compound & system & theory & remark & contribution of layer 5 from the bottom to the conduction band minimum [%] & contribution of layer 6 from the bottom to the conduction band minimum [%] \\
\hline
a 6-layer stack of BN in Ab Bc Ca Bc Ca Bc stacking & sites lettered from the bottom, anions in capitals & r²SCAN+rVV10 & not checked against measurements & 11 & 1 \\